formula, space group, system, theory, total magnetic moment per atom [μ_B/atom]
Co4Cu, Immm, "(001) surface, 12.2 Å film", LDA, 1.29